Calculated properties

At the r2SCAN meta-GGA level, a sheet of ZrNbSe4 (P2/m, no. 10) (1 ML) shows a DOS near E_F (about ±0.2 eV) of 0.432 states/eV per atom.
At the HSE06 hybrid DFT level, Sb substituting for Si (SbSi) (site 2 of 3) in Fe11Si5 (Pm-3m, no. 221) (substitution level 1/10) (remark: doubtful: the average over energy may be far from the value at the Fermi level itself, and can even change the other way) shows a spin polarisation near the Fermi level of -40.12 %.
According to DFT-LDA, the (110) surface of NbRu2Al (P4/mmm, no. 123) (film thickness 4.4 Å) has a DOS near E_F (about ±0.2 eV) of 1.027 states/eV per atom.
According to HSE06 hybrid DFT, Mg2Cd3Se3Te2 (R3m) has a lattice parameter along the a axis of 4.423 Å, a lattice constant c of 54.01 Å, a mass per unit volume of 4.779 g cm⁻³, a mean nearest-neighbour distance of 2.662 Å and a minimum atomic pair distance r_min of 2.574 Å.
According to r2SCAN meta-GGA, Zr4Ta2Si4C (C2/m, no. 12) has an average volume per atom of 19 Å³ per atom.
According to r2SCAN meta-GGA, Sb substituting for Sn (SbSn) (next to 1 Pt and 1 Sn) in Sr3PtSn3 (P-1, no. 2) (substitution level 1/12) has a ΔE_sub of -0.7 eV.
According to r²SCAN+rVV10, Cu substituting for Cr (CuCr) in CrPt6In (P4/mmm, no. 123) (substitution level 1/4) has a DOS near E_F (about ±0.4 eV) of 0.864 states/eV per atom, a spin polarisation near the Fermi level of 25.92 % and a maximum local spin moment of 3.081 μ_B.
At the HISS level, a sheet of RhSbSe4 shows a CBM depth below vacuum of 5.2 eV.
According to HSE06 hybrid DFT, the (001) surface of Nb3WMo2 (Imma) (6.8 Å film) has an electron work function of 4.7 eV.
According to DFT (PBEsol), CaMg2Rh (Pnma) has an average volume per atom of 21 Å³ per atom.
According to DFT (PBEsol), V4Rh4Co (I4/mmm, no. 139) has a DOS near E_F (about ±0.2 eV) of 1.024 states/eV per atom, a Hill shear modulus of 68.63 GPa, an E_Hill of 189.0 GPa, an elastic constant C11 of 299.0 GPa, an elastic constant C12 of 270.0 GPa and an elastic constant C13 of 210.3 GPa.
At the r2SCAN meta-GGA level, the (001) surface of PtNiZn3 (C2/c) (6.4 Å film) shows an E_surf of 1.3 J/m².
At the PET-MAD-S 1.6 (machine-learned potential) level, Ga substituting for In (site 1 of 3) in CoIn6 (P4/mmm) (1 in 24) shows a ΔE_sub of 0.2 eV.
At the HSE06 hybrid DFT level, Cu2SiSe3 (Cmc21, no. 36) shows a theoretical energy gap of 1.7 eV.
At the DFT-LDA level, a neutral vacant Cd site (VCd) in K4CdBr6 (R-3c, no. 167) (44 atoms/cell) shows a total spin moment m_s of the cell of 2 μ_B and a maximum local spin moment of 0.202 μ_B.
According to HSE12s, a neutral vacant Sr site (VSr) (10-fold site) in Sr3Cr2O8 (C2, no. 5) (26 atoms/cell) (remark: doubtful: the result may owe much to the strain of another method's geometry) has a theoretical width of the largest electronic gap close to E_F of 1.764 eV and a theoretical E_LUMO − E_HOMO of 1.764 eV.